DFT results

Compound, Case, Theory, Remark, Result
N on O's site in amorphous In-Ga-Zn oxide (In:Ga:Zn = 1:2:1), "at an O site originally bonded to Ga at 1.82 Å, Ga at 1.90 Å, In at 2.20 Å", DD-PBE0, "a learned potential made the glass; not checked against measurements, and a related check on crystals missed; one site in one model", (-/+) CTL below the CBM 1.47 eV; (-/+) CTL above the VBM 2.34 eV
amorphous InGaZnO4 (quenching rate = 270 K/ps) containing one interstitial O2 molecule, "at a site beside a void where it rests at charge 0 as a triplet O2 molecule, with O bonded to no metal, and O bonded to no metal", HSE06 (relaxed in HSE06), "a learned potential made the glass; not checked against measurements, and a related check on crystals missed; one site in one model", (2-/0) CTL below the CBM 0.67 eV; (-/0) CTL below the CBM 1.02 eV; (2-/-) CTL below the CBM 0.32 eV
oxygen vacancy in amorphous In–Ga–Zn–O (In:Ga:Zn = 10:1:1), mean over sites, DFT-r2SCAN, "a learned potential made the glass; not checked against measurements; the RPA puts such levels lower in energy; leaves out sites that trap nothing, so probably too deep for the whole film; some of its traps are shallow in r2SCAN, and may ionise in a larger cell", "(0/2+) CTL below the CBM -0.66 eV; depth of the ε(+2/0) transition level below the CBM, after any downhill hop at each charge -0.84 eV; (+2/0) level depth below EC, both charge states fixed at one site -0.42 eV"
an O vacancy in amorphous In-Ga-Zn oxide (In:Ga:Zn = 2:1:1), 171-atom sample no. 1, DFT-r2SCAN, a learned potential made the glass; not checked against measurements; the RPA puts such levels lower in energy; corrected for the glass's own relaxation, "E_CBM − ε(+2/0), each charge state in its own ground-state site -0.47 eV"
O interstitial in an amorphous In-Ga mixed oxide (In:Ga = 2:1 by moles of metal), "at a site where it rests at charge 0 as a peroxide ion, with O bonded to Ga at 2.07 Å, In at 2.31 Å, In at 2.55 Å, and O bonded to In at 2.14 Å, In at 2.19 Å", HISS, "a learned potential made the glass; not checked against measurements, and a related check on crystals missed; a single hole may be bound too weakly; one site in one model", (-/0) CTL below the CBM 0.48 eV; (2-/-) CTL below the CBM 1.77 eV; (-/0) CTL above the VBM 2.92 eV; (2-/-) CTL above the VBM 1.62 eV
an O vacancy in amorphous In-Ga-Zn oxide (In:Ga:Zn = 3:1:1), mean over samples, DFT-HSE06, "a learned potential made the glass; not checked against measurements; the RPA puts such levels lower in energy; some of its traps are shallow in r2SCAN, and may ionise in a larger cell", "E_CBM − ε(+2/0), each charge state in its own ground-state site -0.43 eV"
substitutional Cl on the O site in amorphous In-Zn-O (In:Zn = 5:1), "at an O site originally bonded to Zn at 1.93 Å, In at 2.10 Å, In at 2.14 Å", HSE06 (relaxed in HSE06), a learned potential made the glass; not checked against measurements; one site in one model; includes a lasting rearrangement of the glass, (-/+) CTL below the CBM -1.38 eV
self-trapped holes (a peroxide at charge +2) in amorphous In-Ga oxide (In:Ga = 1:5), "on atoms within a few Å of an O site at the top of the valence band, originally bonded to Ga at 1.82 Å, Ga at 2.07 Å, In at 2.08 Å", HISS, "a learned potential made the glass; not checked against measurements, and a related check on crystals missed; a single hole may be bound too weakly; one site in one model; a lower form of another sort isn't counted", (+/2+) CTL below the CBM 2.60 eV; (0/+) CTL below the CBM 2.99 eV; (+/2+) CTL above the VBM 1.58 eV; (0/+) CTL above the VBM 1.19 eV